Calculated properties

PdGeS3 in C2/m was studied in r²SCAN+rVV10, where its larger of the average electron and hole effective masses equals 1.26 m_e. H1 Se1 Tl1 in Cmc2$_1$ was studied in r2SCAN meta-GGA, where its larger of the average electron and hole effective masses equals 0.88 m_e.